compound, system, functional, remark, outward kinetic energy left to the InF2(OH) once it has escaped (estimated after a recoil of 8.361 eV) [eV]
"initially bare amorphous InGaZnO4, then modified (added HF: 7.7 per nm²)", "recoil ejection of InF from the surface, kick along the outward normal to the group InF as a whole, which has 3 In-O and 2 In-F bonds to the surface and whose In lies 1.80 Å below the highest atom, 1.16 nm² cell at 0 K", r2SCAN molecular dynamics, "not checked against measurements; may be off, as the trajectory didn't conserve energy well; a learned potential made the glass", 0.17